tetragonal O2 Si1 (I41/amd, #141), (100) surface plane, 3.5 Å film by HSE06@PBE => calculated bandgap energy 7.0 eV; vs experiment: bulk O2 Si1 (phase not stated): band gap 9.0 eV (300 K)